First-principles data

We ran r²SCAN on CoMnTiHf in F-43m, no. 216 and found that its bare Drude plasma energy is 3.29 eV, its lowest plasmon energy is 15.09 eV, its solar-weighted absorptance of an optically thick sample is 43 %, its VLT (10 nm film) is 17 % and its average interband dielectric loss factor ε″ over the 800–2500 nm band is 39. We ran r²SCAN on IrFe3Hf2 in P6_3/mmc, no. 194 and found that its bare Drude plasma energy is 3.03 eV, its lowest plasmon energy is 18.78 eV, its plasmonic FOM (−Re ε/Im ε) at 633 nm is 0.05, its solar-weighted absorptance of an optically thick sample is 38 %, its VLT (10 nm film) is 17 % and its bandwidth of hyperbolic dispersion is 0.00 eV. When ordered Zr0.5Ti0.5Mn in P4/mmm, no. 123 is calculated with r²SCAN, the bare Drude plasma energy is 5.40 eV, the minimum principal-axis bare plasma energy ħω_p,min is 5.21 eV, the lowest plasmon energy is 16.62 eV, the plasmonic FOM (−Re ε/Im ε) at 633 nm is 0.03, the solar-weighted absorptance of an optically thick sample is 43 % and the VLT (10 nm film) is 36 %. When GaAuSc4C2 in P-6m2, no. 187 is calculated with r²SCAN, the bare Drude plasma energy is 3.07 eV, the minimum principal-axis bare plasma energy ħω_p,min is 0.98 eV, the lowest plasmon energy is 12.57 eV, the solar-weighted absorptance of an optically thick sample is 49 %, the VLT (10 nm film) is 24 % and the bandwidth of hyperbolic dispersion is 0.00 eV.